## hexagonal SnMg7 in P-6m2, #187
LAK results
formation enthalpy: 0.00 eV/atom

## tetragonal Cu3PdMg4 in P4/mmm, #123
HSE results
formation enthalpy: -0.30 eV/atom